Formula	Space group	Theory	CIE 1976 lightness	a* (CIELAB colour)	CIELAB b*	CIE 1976 a,b chroma
BaSrAl2Si2	P-3m1	DFT (r2SCAN)	67	-2	-4	5